According to HSE06 + spin-orbit coupling, n-type carriers in PSbSr2Zn (space group P21/m, #11) has a Seebeck coefficient at 300 K (doping 1e+18 per cm³) of -557 μV/K, a Seebeck coefficient at 300 K (doping 1e+19 per cm³) of -360 μV/K, a Seebeck coefficient at 300 K (doping 1e+20 per cm³) of -174 μV/K and a Seebeck coefficient at 300 K (doping 1e+21 per cm³) of -44 μV/K. According to r2SCAN + spin-orbit coupling, holes in Sr4Hf3ZrO12 (space group P-1) has a Seebeck coefficient at 300 K (doping 1e+18 per cm³) of 795 μV/K, a Seebeck coefficient at 300 K (doping 1e+19 per cm³) of 597 μV/K, a Seebeck coefficient at 300 K (doping 1e+20 per cm³) of 400 μV/K and a Seebeck coefficient at 300 K (doping 1e+21 per cm³) of 209 μV/K. At the r2SCAN + spin-orbit coupling level, valence-band holes in B4DyMo (space group Pbam, #55) (remark: The undoped crystal's own electrons and holes change the coefficient by 10 μV/K or more up to 10¹⁸ per cm³ at 300 K, up to 10¹⁹ at 600 K and up to 10²⁰ at 900 K, and the second set's often at heavier doping and lower temperature too. Those values, of which some even have their sign reversed, hang on the gap, and on giving electrons and holes the same relaxation time. r2SCAN usually makes a gap too narrow. In the DFT code and without spin-orbit coupling, HSE06 gives these bands a gap of 0.49 eV) shows a Seebeck coefficient at 300 K (doping 1e+18 per cm³) of 524 μV/K, a Seebeck coefficient at 300 K (doping 1e+19 per cm³) of 358 μV/K, a Seebeck coefficient at 300 K (doping 1e+20 per cm³) of 170 μV/K and a Seebeck coefficient at 300 K (doping 1e+21 per cm³) of 30 μV/K. According to r2SCAN + spin-orbit coupling, n-type carriers in erbium arsenide (space group Fm-3m, #225) (remark: The undoped crystal's own electrons and holes change the coefficient by 10 μV/K or more up to 10²⁰ per cm³ at 300 K, up to 10²¹ at 600 K and up to 10²¹ at 900 K, and the second set's often at heavier doping and lower temperature too. Those values hang on the overlap, and on giving electrons and holes the same relaxation time. r2SCAN can close a real gap. In the DFT code and without spin-orbit coupling, HSE06 gives these bands no gap) has a Seebeck coefficient at 300 K (doping 1e+18 per cm³) of -7 μV/K, a Seebeck coefficient at 300 K (doping 1e+19 per cm³) of -8 μV/K, a Seebeck coefficient at 300 K (doping 1e+20 per cm³) of -9 μV/K and a Seebeck coefficient at 300 K (doping 1e+21 per cm³) of -12 μV/K.